Simulation summary

With PET-MAD-S 1.6 (machine-learned potential), we obtain for LiSnH (P21/m) a volume of 17 Å³/atom. Calculations on BaO4Br2 (Ccce) with HSE06+D3 yield a volume of 20 Å³/atom.